CrTaSiC₃ [P3m1] was studied in HSE06, where its transverse speed of sound in a polycrystal equals 3.432 km/s and its elastic Debye temperature equals 499.4 K.
Within HSE06, AuRb₃SeS [R3c] (on the lattice of K3AuSeS) is found to have a calculated band gap of 3.37 eV.
GaAuSSe [I2₁2₁2₁] was studied in PBEsol, where its lowest optical phonon at the zone centre (negative if imaginary) equals -35.01 cm⁻¹.
GaMnGe [P4/nmm] (-2.4% uniaxial strain along [100]) was studied in BEEF-vdW (remark: doubtful), where its volume equals 15.3 Å³/atom.
GeSe₂O₆ [P2₁/c] (+1% biaxial strain in the (100) plane) was studied in MACE-MPA-0+D3(BJ) (machine-learned potential) (remark: doubtful: it relaxed to a cell whose proportions differ from the given one's by over 8%), where its volume equals 14.3 Å³/atom.
Rh2CdIn3 [Fmmm] was studied in PET-MAD-S 1.6 (machine-learned potential), where its formation energy equals -0.40 eV/atom.
Within WC, CrSrF₆ [R-3m] is found to have a magnetic moment of 0.25 μB/atom.
Within HSE06, PtMn₃ [P6₃/mmc] (remark: doubtful: a missing or small moment may come from starting with too little spin, or none) is found to have a density of states within about 0.2 eV of the Fermi level of 0.375 states/eV per atom.
BaEu4Ca [P4/mmm] was studied in r2SCAN, where its density of states within about 0.2 eV of the Fermi level equals 1.485 states/eV per atom, its spin polarisation near the Fermi level equals 49.40 %, its shear modulus (Hill average) equals 7.43 GPa, its Young's modulus (Hill average) equals 18.71 GPa, its elastic constant C11 equals 26.58 GPa and its elastic constant C12 equals -0.77 GPa.
Within HSE06, PtTa₃Hf₂ [R-3m] is found to have a lowest optical phonon at the zone centre (negative if imaginary) of 82.52 cm⁻¹.
Cd₂SrF₆ [P-31m] was studied in PET-MAD-S 1.6+D3(BJ) (machine-learned potential), where its bulk modulus equals 60 GPa.
2H delafossite copper gallium oxide was studied in LDA+U, where its calculated band gap equals 1.23 eV. In experiments on CuGaO2 (delafossite), the optical gap is 3.6 eV (direct absorption edge).
Within LDA, CdMgSSe [P3m1] (at 2 GPa) is found to have a calculated smallest direct gap of 1.252 eV.
SnHgCu₂STe₃ [Cm] (at 4.5 GPa) was studied in HSE06 (remark: doubtful), where its calculated band gap equals 0.63 eV.
FeRuHfSi [Imm2] was studied in HSE06, where its volume equals 13.6 Å³/atom.
Within rMS-RPBEl, yttrium orthoaluminate perovskite (-1.2% uniaxial strain along [100]) is found to have an energy relative to the unstrained cell of 1.165 meV/atom and a uniaxial stress, positive in tension of -2.838 GPa.
Mn₃Nb₂V [P4/mmm] was studied in PBEsol (remark: without LO-TO splitting), where its highest zone-center phonon equals 337 cm-1.
SrRaSTe [R3m] was studied in PBEsol, where its electron effective mass equals 0.40 m_e.
Within TM, W3P [Pm-3n] is found to have a volume of 14.6 Å³/atom.
Within r2SCAN, NbNi2Ga [Fm-3m] (on the lattice of VNi2Ga) is found to have a density of states within about 0.2 eV of the Fermi level of 0.508 states/eV per atom, a mean Fermi velocity of 3.703 10⁵ m/s and a largest spin moment on one atom of 0.000 μB.
Within PBEsol, GeSi₉ [Imm2] is found to have a bulk modulus of 91 GPa.
Within HSE06+D3(BJ), AlGaBa₂ [R3m] (remark: without LO-TO splitting) is found to have a highest zone-center phonon of 315 cm-1.
Within LAK, InRh₄TiMg₂ [P4/mmm] (remark: doubtful: the average over energy may be far from the value at the Fermi level itself, and can even change the other way) is found to have a density of states within about 0.2 eV of the Fermi level of 0.230 states/eV per atom.
Within PBEsol, MoTa₄Ti [C2/m] (-0.75% uniaxial strain along [100]) is found to have a volume of 17.0 Å³/atom.
Au4Ca4Bi3Sb [P-43m] was studied in PET-MAD-S 1.6 (machine-learned potential), where its volume equals 27.2 Å³/atom.
AlCo₂FeC [P4/mmm] was studied in revTPSS, where its density of states within about 0.2 eV of the Fermi level equals 0.516 states/eV per atom, its spin polarisation near the Fermi level equals -0.91 % and its largest spin moment on one atom equals 0.522 μB.
Within r2SCAN, CuK₄P₂S₈ [P-1] (remark: doubtful) is found to have a hole mass (harmonic mean over directions) of 2.760 m_e.
Sn₃Ni₂ [P-3m1] (on the lattice of Ni2In3) was studied in HSE06, where its density of states within about 0.2 eV of the Fermi level equals 0.404 states/eV per atom.
Within r2SCAN, GaZnScO₄ [Imma] is found to have a formation energy of -2.57 eV/atom.
Within LAK, hexagonal germanium dioxide (+0.8% uniaxial strain along [1-100]) is found to have a calculated band gap of 4.28 eV. In the lab, unstrained GeO2 (hexagonal, quartz type, P3121) shows a band gap of 6.6 eV.
AlLuCO [R-3m] was studied in HSE06, where its calculated band gap equals 1.29 eV.
Within optB88-vdW, SnGeSeTe [Pmc2₁] is found to have a bulk modulus of 22 GPa.